| compound | system | theory | remark | E_up − E_down per unit area [J m⁻²] |
|---|---|---|---|---|
| w-Al0.67Sc0.33N(0001) capacitor (Pt(111) electrodes, shorted, V = 0) | 8 cation planes thick, ordered alloy with zigzag chains of the rarer cation, fcc Pt strained to fit the film, single domain, with 1 N added for each outermost cation at its top interface | PBEsol with a finer k-mesh on r2SCAN+rVV10 geometries | not checked against measurements; an interface reacted | -1.25 |
| MFM capacitor at V = 0 (film: Pca21 Hf0.5Zr0.5O2 (001), both electrodes: W (110)) | 8 cation planes thick, ordered alloy, bcc W strained to fit the film, abrupt single-domain model, polarization counted from cubic fluorite, with 1/2 O removed and 1/2 N added for each outermost cation at its top interface | PBEsol with a finer k-mesh on r2SCAN+rVV10 geometries | not checked against measurements | 0.04 |
| a shorted capacitor of tetragonal (P4mm) BaTiO3 (001) between RuO2-ended SrRuO3(001) electrodes | 17 cation planes thick, ending in BaO, cubic perovskite SrRuO3 strained to fit the film, abrupt single-domain model, with Pb in place of all the outermost cations at its top interface | LDA on r2SCAN+rVV10 geometries | not checked against measurements | 0.03 |
| a shorted capacitor of tetragonal (P4mm) PbTiO3 (001) between Pt(001) electrodes | 17 cation planes thick, ending in PbO, fcc Pt strained to fit the film, abrupt single-domain model, with Sr in place of all the outermost cations at its top interface | LDA on r2SCAN+rVV10 geometries | not checked against measurements | 0.16 |
| short-circuited Ir/BaTiO3/Ir heterostructure (tetragonal P4mm film, all layers (001)-oriented) | 16 cation planes thick, ending in TiO2 below and BaO above, fcc Ir strained to fit the film, abrupt single-domain model | PBEsol with a finer k-mesh on r2SCAN+rVV10 geometries | not checked against measurements | -0.50 |
| (001)-oriented polar orthorhombic Hf0.5Zr0.5O2 (space group Pca2_1) between short-circuited titanium-terminated TiN(111) electrodes | 8 cation planes thick, ordered alloy, rock-salt TiN strained to fit the film, abrupt single-domain model, polarization counted from cubic fluorite, with Ti in place of all the outermost cations at its top interface | spin-polarized r2SCAN+rVV10 on geometries relaxed without spin | not checked against measurements | -0.32 |
| (001)-oriented ferroelectric BaTiO3 film (P4mm) sandwiched between short-circuited cobalt-terminated CoAl(001) electrodes | 16 cation planes thick, ending in TiO2 below and BaO above, CsCl-type CoAl strained to fit the film, abrupt single-domain model | RPBE on r2SCAN+rVV10 geometries | not checked against measurements | 0.03 |
| (001)-oriented ferroelectric BaTiO3 film (P4mm) sandwiched between short-circuited iridium-terminated IrAl(001) electrodes | 16 cation planes thick, ending in TiO2 below and BaO above, CsCl-type IrAl strained to fit the film, abrupt single-domain model | PBEsol on r2SCAN+rVV10 geometries | not checked against measurements; the electrode is strained by up to 6.2% | -0.38 |
| short-circuited metal-ferroelectric-metal capacitor of P4mm PbTiO3(001) with SrO-terminated SrRuO3(001) as the metal | 17 cation planes thick, ending in TiO2, cubic perovskite SrRuO3 strained to fit the film, abrupt single-domain model, with Zr in place of all the outermost cations at its top interface | spin-polarized r2SCAN+rVV10 on geometries relaxed without spin | not checked against measurements | 0.47 |
| (001)-oriented ferroelectric BaTiO3 film (P4mm) sandwiched between short-circuited ruthenium-terminated RuAl(001) electrodes | 16 cation planes thick, ending in TiO2 below and BaO above, CsCl-type RuAl strained to fit the film, abrupt single-domain model | LDA on r2SCAN+rVV10 geometries | not checked against measurements; the electrode is strained by up to 5.9% | 0.14 |
| short-circuited capacitor of tetragonal P4mm BaTiO3(001) with TiN(001) electrodes | 16 cation planes thick, ending in TiO2 below and BaO above, rock-salt TiN strained to fit the film, abrupt single-domain model | spin-polarized r2SCAN+rVV10 on geometries relaxed without spin | not checked against measurements; the electrode is strained by up to 6.1% | 1.01 |
| a shorted capacitor of polar (Pca21) Hf0.5Zr0.5O2 (001) between Mo(110) electrodes | 8 cation planes thick, ordered alloy, bcc Mo strained to fit the film, abrupt single-domain model, polarization counted from cubic fluorite, with 1/2 N added for each outermost cation at its top interface | PBEsol with a finer k-mesh on r2SCAN+rVV10 geometries | not checked against measurements | -0.17 |
| MFM capacitor at V = 0 (film: Pca21 Hf0.5Zr0.5O2 (111), both electrodes: Ru (0001)) | 6 cation planes thick, ordered alloy, hcp Ru strained to fit the film, abrupt single-domain model, polarization counted from cubic fluorite, with 1/2 O removed and 1/2 F added for each outermost cation at its top interface | PBEsol with a finer k-mesh on r2SCAN+rVV10 geometries | not checked against measurements | -0.11 |
| w-Al0.67Sc0.33N(0001) capacitor (Al(111) electrodes, shorted, V = 0) | 8 cation planes thick, ordered alloy with zigzag chains of the rarer cation, fcc Al strained to fit the film, abrupt single-domain model, with 1 N removed and 1 O added for each outermost cation at its top interface | PBEsol with a finer k-mesh on r2SCAN+rVV10 geometries | not checked against measurements; an electrode reconstructed | 0.24 |